At the DFT-r2SCAN level, a single N atom inserted into amorphous Ru37Ta37N26 (average over simulation cells) (remark: not checked against measurements; exchange with the host's own atoms wasn't searched, and may be easier; a learned potential made the glass) shows a zero-point vibrational correction to EP from N2 gas of -0.01 eV and a ΔE_ZPE for the activation energy of diffusion of -0.03 eV.